Li4CoF6 (space group Cmcm, orthorhombic) was studied in r2SCAN+U, where its calculated bandgap energy equals 4.3 eV.
Th(AsO4)Cl (space group C2/m, monoclinic) was studied in r²SCAN, where its electron DOS mass mde equals 4.0 mₑ, its conduction band effective density of states Nc at 300 K equals 2e+20 cm^-3, its energy of the next conduction band above the lowest one equals 0.46 eV, its effective mass (holes) equals 1.8 mₑ, its density of states effective mass of holes equals 9.1 mₑ and its effective density of states in the valence band at 300 K equals 6.9e+20 cm^-3.
ordered Hf0.5Zr0.5Zn3 (space group P-6m2, hexagonal) was studied in r²SCAN, where its Zr quadrupolar coupling constant CQ (absolute value) equals 20.7 MHz and its highest zero-field quadrupole resonance frequency of the Zr nuclei equals 6.22 MHz.
Within r²SCAN, Tl4BiPa3O12 (space group Im-3m, cubic) is found to have a ΔE(VB1–VB2) of 0.00 eV.